At the vdW-DF-cx level, cubic ScF3 shows a ΔHf of -4.0 eV atom⁻¹. When it is measured, the formation enthalpy is -4.1076 eV/atom (ReO3 type, 298 K).